Simulation summary

NiBeB (space group Cmcm, no. 63) by r²SCAN -> energy of formation -0.17 eV/atom
DyS (space group Fm-3m) by r2SCAN+rVV10 -> volume 20.7 Å³/atom